Calculated properties

When Co substituting for Ni at the Σ5 (310)[001] symmetric tilt grain boundary in fluorite NiSi2 (one solute atom per 0.92 nm²) is calculated with r2SCAN (remark: not checked against measurements; the fracture surfaces are metastable; the cut leaves faces that lie above the crystal's plain ones), the Rice-Wang strengthening energy per solute atom (positive = strengthening, negative = embrittling), solute in its most stable site on either fracture surface is 0.38 eV, the solute-induced change in work of separation, with the solute at its most stable site on either fracture surface is 0.07 J/m^2 and the surface binding energy of the solute with respect to a substitutional site in bulk NiSi2, most stable site on either fracture surface, negative for binding is 0.54 eV.